First-principles data

bare Mo(110), surface Mo atom (bonded to 10 Mo, and to Ga of the adsorbate; 0.1 Å below the adsorbate-free surface's top heavy atom; one of 3 alike) beside reacted GaEt3 (split into C4H10Ga (on Mo) and C2H5 (on Mo)), coverage 0.89 per nm² by r²SCAN ΔSCF on r²SCAN+rVV10 geometries (remark: its lab check passed, but had no case like this; other products may be lower) => molybdenum 3d5/2 electron binding energy below the Fermi level after calibration against a single experimental peak 227.55 eV, E_B(Mo 3d5/2) − E_B(substrate Mo 3d5/2) -0.34 eV, Mo 3d5/2 initial-state shift vs. the substrate line -0.26 eV, final-state component of the Mo 3d5/2 CLS (referenced to the substrate line) -0.08 eV
bare GaN(10-10), Mo atom (in Cl2MoO2; bonded to 2 O and 2 Cl, and to N of the surface) of reacted MoO2Cl2 (split into ClMoO2 (on Ga and N) and Cl (on Ga)), coverage 1.01 per nm² by HSE06 ΔSCF on r²SCAN+rVV10 geometries (remark: its lab check passed, but had no case like this; its calibration, in a metal, may not carry over; other products may be lower; less sure, as electrons probably drifted into a level that the hole pulls down; functionals disagree widely; less sure for a transition metal in a compound) => molybdenum 3d5/2 ionisation energy referred to the adsorbate-free surface's vacuum level after calibration against a single measured line 237.54 eV